{"compound": "monoclinic CaP₄TiY₂", "space_group": "P2/m, No. 10", "method": "DFT-LDA", "DOS near EF (about ±0.4 eV) [states/eV per atom]": 0.237}
{"compound": "MnNiS₄", "system": "freestanding sheet", "method": "DFT (PBEsol)", "DOS near EF (about ±0.4 eV) [states/eV per atom]": 0.360, "spin polarization ratio near the Fermi energy [%]": -20.11, "maximum site-projected spin moment [μ_B]": 2.579}
{"compound": "tetragonal In₃PdSc₄", "space_group": "P4/mmm, No. 123", "method": "HSE06 hybrid DFT", "DOS near EF (about ±0.4 eV) [states/eV per atom]": 0.539}
{"compound": "HfSe₆TiV", "system": "neutral v(Se) center (next to 2 Ti and 1 V) in a sheet, 27-atom supercell", "method": "HSE06 hybrid DFT", "remark": "doubtful: the average over energy may be far from the value at the Fermi level itself, and can even change the other way", "DOS near EF (about ±0.4 eV) [states/eV per atom]": 0.031}
{"compound": "Zr2N", "space_group": "P-3m1", "system": "neutral C interstitial, 27-atom cell", "method": "r2SCAN meta-GGA", "DOS near EF (about ±0.4 eV) [states/eV per atom]": 0.595}
{"compound": "hexagonal SSc₂Te", "space_group": "P6₃/mmc, No. 194", "system": "neutral Oᵢ center, 32-atom supercell", "method": "r2SCAN meta-GGA", "DOS near EF (about ±0.4 eV) [states/eV per atom]": 0.413}
{"compound": "hexagonal Rh₂Ta", "space_group": "P6₃/mmc, No. 194", "method": "r2SCAN meta-GGA", "DOS near EF (about ±0.4 eV) [states/eV per atom]": 0.726}
{"compound": "hexagonal CNbRuZr", "space_group": "P6̄m2, No. 187", "system": "W(Nb) center, 1 of 8 replaced", "method": "optB88-vdW", "DOS near EF (about ±0.4 eV) [states/eV per atom]": 0.638}
{"compound": "hexagonal barium disilicide", "space_group": "P6/mmm, No. 191", "system": "Cs(Ba) center, 12.5% Cs-doped", "method": "MS2", "DOS near EF (about ±0.4 eV) [states/eV per atom]": 0.436}
{"compound": "monoclinic C₄SiTi₂W", "space_group": "Pm, No. 6", "system": "neutral V(C) center (next to 2 Si and 2 W), 32-atom supercell", "method": "r2SCAN+SOC", "DOS near EF (about ±0.4 eV) [states/eV per atom]": 0.348}
{"compound": "rhombohedral AgCu₆", "space_group": "R3̄, No. 148", "method": "DFT-LDA", "DOS near EF (about ±0.4 eV) [states/eV per atom]": 0.293}
{"compound": "monoclinic Al₈CoCu₂", "space_group": "C2/m, No. 12", "method": "DFT-LDA", "DOS near EF (about ±0.4 eV) [states/eV per atom]": 0.320}